Computed values

In3GaPAs3 (P1), neutral In-on-P antisite, 32-atom cell | DFT-PBEsol | calculated highest occupied to lowest unoccupied eigenvalue gap: 0.000 eV
CoNi3Cu2 (P4mm), (110) surface, 7.0 Å film | r²SCAN+rVV10 | electronic DOS in a window of about ±0.2 eV centered on the Fermi energy: 0.849 states/eV per atom | highest spin magnetic moment among all atomic sites: 2.096 μ_B
W2Ir9Pt (#123), V_{Pt}⁰ center, 48-site supercell, all Δμ = 0 relative to the elemental phases | GAM (remark: doubtful: it includes the strain energy of another functional's geometry) | formation enthalpy: 2.16 eV
Sr5Ca3Ni2S12 (R32) | DFT (LDA) | calculated energy band gap: 0.35 eV
Sn2Ge5Si (Pm), As substituting for Sn (next to 2 Ge and 2 Si), 12.5% As | r²SCAN+SOC | electronic DOS in a window of about ±0.4 eV centered on the Fermi energy: 0.173 states/eV per atom
MoCoNiSi3 (#6) | DFT-PBEsol | E_form: -0.37 eV per atom
FrLuS2 (#194) | DFT-HSE06 | calculated maximum bandgap in the neighbourhood of the Fermi energy: 2.862 eV | calculated highest occupied to lowest unoccupied eigenvalue gap: 2.862 eV
SrCa3Hf4Sb8 (R-3m) | PET-OMat-S (machine-learned potential) | E_form: -0.71 eV per atom
TiSiSb, film with its surfaces parallel to the (100) planes, around 9 Å in thickness, indices relative to the ordered structure's axes, outermost Ti exchanged for V | DFT-HSE06 | total magnetic moment per atom: 0.28 μ_B/atom
Sr2Ni3 (P-3m1) | MACE-MPA-0 (machine-learned potential) | bulk modulus B_0: 53 GPa
Sc6Bi2Se11S (#6) | PET-OMat-S (machine-learned potential) | bulk modulus B_0: 52 GPa
alpha-Ga2O3 (R-3c), H substituting for O, 1 in 24 | mBEEF (remark: doubtful: it includes the strain energy of another functional's geometry) | substitutional energy: 6.03 eV